With r²SCAN, we obtain for Ca5Ge2As6 in Pbam an occupied As 4p band center relative to the valence band maximum of -2.29 eV. With r2SCAN+U, we obtain for NbO6TaV2 in R3, No. 146 an effective hole mass parallel to the ab plane of 4.7 mₑ and a c-axis hole effective mass of 2.3 mₑ.